DFT results

compound & space group & theory & calculated energy gap [eV] \\
\hline
Ca3Al2As4 & C2/c & r2SCAN & 1.44 \\